Calculated properties

Formula, Space group, Functional, Result
In2AsAlSb4, Pm, DFT-r2SCAN, density of states within about 0.2 eV of the Fermi energy 0.051 states/eV per atom
Ga2SnTe4, C2/m, HSE12s, theoretical bandgap 0.0 eV